Computed values

| Formula | Symmetry | System | Method | Remark | Result |
|---|---|---|---|---|---|
| 4H-SiC | - | copper at an interstitial site (Cu_{i}) | HSE06 + a hydrogenic model with r²SCAN's band mass | a lower state may be missing; less sure for a partly filled d or f shell; the host's gap may be too narrow; this method missed its lab check | (+1/0) level relative to the valence band maximum 3.09 eV; (+1/0) level's depth below the conduction band minimum 0.05 eV |
| monoclinic HfO2 | - | tantalum at an interstitial site (Ta_{i}) | DD-RSH-CAM | a lower state may be missing; spin-orbit coupling matters here, and is left out; less sure for a partly filled d or f shell; this method missed its lab check | (+4/+3) level relative to the valence band maximum 3.75 eV; (+4/+3) level's depth below the conduction band minimum 3.03 eV; (+3/+2) level relative to the valence band maximum 4.09 eV; (+3/+2) level's depth below the conduction band minimum 2.69 eV; (+2/+1) level relative to the valence band maximum 4.88 eV; (+2/+1) level's depth below the conduction band minimum 1.91 eV |
| α-Si3N4 | P31c, no. 159 | silver at the silicon position (Ag_{Si}), at the 6c position, 4 × N at ⟨d⟩ = 1.74 Å | G0W0@r²SCAN + r²SCAN relaxation energies | less sure for a partly filled d or f shell; the host's gap may be too narrow; not converged with the cell's size; not checked against measurements | (0/-1) level relative to the valence band maximum 1.84 eV; (-1/-2) level relative to the valence band maximum 2.52 eV |
| m-ZrO2 | - | silicon at the zirconium position (Si_{Zr}), net spin moment: 0 μB for charge 0, 1 μB for charge -1, metastable defect configuration for charge 0 | DD-r²SCAN | - | (0/-1) level relative to the valence band maximum 4.79 eV; (0/-1) level's depth below the conduction band minimum 1.22 eV |
| ordered Ga0.125Al0.875N | Cm, no. 8 | carbon at the gallium position (C_{Ga}), alloy with an ordered atomic arrangement | G0W0@r²SCAN + r²SCAN relaxation energies | a charge may not be stable; the host's gap may be too narrow; not converged with the cell's size; not checked against measurements | (0/-1) level relative to the valence band maximum 4.24 eV |
| interstitial vanadium inside the layer in free-standing monolayer 2H-WS2 | - | - | rev-vdW-DF2 | the same atoms are lower as another defect; such values missed their lab check | (+1/0) level relative to the valence band maximum 0.07 eV; (+1/0) level's depth below the conduction band minimum 1.79 eV; Fermi-level position of the +1/0 charge-state transition, with the vacuum level as zero -5.86 eV; (0/-1) level relative to the valence band maximum 1.06 eV; (0/-1) level's depth below the conduction band minimum 0.81 eV; Fermi-level position of the 0/-1 charge-state transition, with the vacuum level as zero -4.87 eV |